DFT results

Crystal & Space group & Functional & Result \\
\hline
Al₄Pt₄Y & No. 166 & r2SCAN & net magnetization 0.00 μ_B/atom \\
BiFPbSe₂ & No. 62 & HSE06 & computed minimum direct energy gap 1.86 eV \\